Computed values

amorphous In-Ga-Zn oxide (In:Ga:Zn = 2:3:1), O atom (bonded to 1 In and 2 Ga; 3.39 Å from the defect) at interstitial H (charge +1; as a hydroxyl; nearest metals Ga at 2.5 Å, Ga at 2.6 Å, Ga at 2.6 Å, Zn at 2.7 Å and In at 2.8 Å) | LAK on r2SCAN geometries (remark: such values missed their lab check; a learned potential made the glass) | ¹⁷O quadrupole coupling C_Q (eQV_zz/h): 5.47 MHz
Si, Cr_i-Au_Si, charge 0, spin 3/2, about C3v symmetry, nucleus: Si with 4 Si at 2.32 to 2.36 Å, 6.0 Å from the atom with the most spin, mean of 3 alike | r2SCAN on HSE06 geometries (remark: may be spin-contaminated; sensitive to the k-mesh) | N↑ − N↓ in the atom's Voronoi cell: -0.016 electrons